Computed values

We ran RPBE on r2SCAN geometries on slip by 1/3[2-1-10] on (0001) in hexagonal Zr in P6<sub>3</sub>/mmc (remark: not checked against measurements) and found that its γ<sub>us</sub> (normal relaxation only) is 453 mJ/m².
When slip by 1/2[1-11] on (110) in cubic RuAl in Pm-3m (ε<sub>⊥</sub> = +3% (tension positive), energies as enthalpies at the resulting constant normal stress) is calculated with LDA on r2SCAN geometries (remark: not checked against measurements), the unstable stacking fault energy γ<sub>usf</sub> with in-plane relaxation also allowed is 841 mJ/m².